First-principles data

[r2SCAN meta-GGA] Pb3TeO4I2 (Amm2): theoretical band gap Eg = 2.2 eV
[r2SCANh] LuBeTaO5 (C2/c): theoretical band gap Eg = 5.1 eV
[HSE06 hybrid DFT] rock-salt MnSe: theoretical band gap Eg = 2.3 eV; vs measured: band gap 2.5 eV (NaCl type)
[r2SCANh] CuCrF6 (R-3): theoretical band gap Eg = 1.5 eV